First-principles data

Compound  Space group  Case  Functional  Remark  Result
Mg2Sc3MnS8 (magnesium scandium manganese sulfide)  R-3m  neutral point defect Mg(Sc), simulation box of 28 atoms  PBEsol+DMFT  -  largest lasting magnetic moment of any d shell in the paramagnetic regime 3.645 μ_B; largest equal-time local magnetic moment of any d shell 3.813 μ_B
NiCuAl  Cmcm  (001) surface, 9.5 Å film  HSE12s  -  calculated band gap Eg 0.00 eV
HfTa3C2As2  P3m1  (11-20)-oriented surface, slab thickness = 6.6 Å  r2SCAN+SOC  doubtful: it includes the strain energy of another functional's geometry  surface energy per unit area 2.41 J m-2
Mg2ScCu  I4/mmm  (100) surface, 8.9 Å film  r²SCAN  -  surface energy per unit area 1.12 J m-2
PtTe2 (platinum telluride)  P6_3mc  atomically thin sheet, 4L  rVV10  -  cleavage energy 0.58 J m-2
Sn2Si5C2Ge5  P1  neutral point defect Ge(Sn) (next to 4 Ge), simulation box of 28 atoms  HSE  -  density of states N(E) averaged over approximately EF ± 0.4 eV 0.082 states/eV per atom
CoNiAl12 intermetallic  P-1  -  vdW-DF3-opt2  -  density of states N(E) averaged over approximately EF ± 0.4 eV 0.399 states/eV per atom
BaPbHf2O6 (barium lead hafnium oxide)  Amm2  point defect Nb(Hf), 1 of 6 replaced  HSE  doubtful: it includes the strain energy of another functional's geometry  energy of substitution 3.51 eV
La6GeAs3S2  P-1  neutral S interstitial, 36-atom cell  r²SCAN  -  maximum change in position of a host atom 0.252 Å
GdHg intermetallic  -  slab cut parallel to the (110) plane, thickness of about 13 Å, with substitution of the outermost Gd by La  GGA-PBEsol  -  magnetic moment per atom 2.24 Bohr magnetons per atom
V3WRh8 intermetallic  C2/m  -  PET-MAD-S 1.6 (machine-learned potential)  -  modulus of rigidity (Hill average) 84.41 GPa; Young's modulus E in the Hill approximation 224.9 GPa; maximum phonon frequency at Γ (simulation cell) 281.0 cm^-1; enthalpy of mixing ΔH_mix from the I4/mmm end members WRh2 and VRh2 5.033 meV per atom; Poisson's ratio (Voigt–Reuss–Hill average) 0.332; polycrystalline longitudinal sound velocity 5.378 km/s
5H-CaAlSi  -  point defect Ge(Si) (site 3 of 3), 1 of 20 replaced  GGA-PBEsol  -  density of states N(E) averaged over approximately EF ± 0.4 eV 0.331 states/eV per atom